DFT results

| formula | system | functional | remark | ⁷¹Ga C_Q [MHz] |
|---|---|---|---|---|
| amorphous phase of In-Ga-Zn-O with 2:2:1 cation stoichiometry | Ga atom (bonded to 4 O; 2.39 Å from the defect) at interstitial H (charge -1; as a hydroxyl; nearest metals Zn at 2.3 Å, Ga at 2.4 Å, Ga at 2.4 Å, In at 2.8 Å and In at 2.9 Å) | LAK on r2SCAN geometries | such values missed their lab check; a learned potential made the glass; it may ionize in a larger cell; metals trap two of the electrons, and in HSE06 such forms are almost never as stable as charge +1 | -16.5 |